Computed values

According to RPBE//r2SCAN+rVV10, the reaction Si-H* + Ti(NMe2)4 → Si-Ti(NMe2)3* + HNMe2 (ligand exchange on a hydrogen-ended surface) on Si(100)-(2×1):H, one H per surface dimer atom (slab model with a 1.18 nm² lateral cell) (remark: not checked against measurements) has an adsorption energy before reaction (negative if bound) of 0.50 eV, an energy of the separated products relative to the separated reactants of 0.73 eV, an energy of reaction from isolated reactants to adsorbed products, before any product desorbs of 1.50 eV and a product desorption energy of -0.77 eV.
According to HSE06-D3(BJ)//r2SCAN+rVV10, the etch step (*O)SiF3 + COF2(g) → *OCOF + SiF4(g) (COF2 breaking the last Si-O back bond; once the site has reacted with 2 HF) on α-cristobalite SiO2(101) with a surface F concentration of 4.9 × 10¹⁴ atoms/cm² (simulation box with 1.63 nm² in-plane area) (remark: not checked against measurements) has a reactant adsorption energy (negative if bound) of -0.37 eV, a ΔE_rxn with reactants and products at infinite separation of -0.01 eV, an energy of the separated products relative to the separated reactants for the best site found of -0.16 eV and a ΔE_rxn from isolated reactants to adsorbed products (before desorption) of -0.27 eV.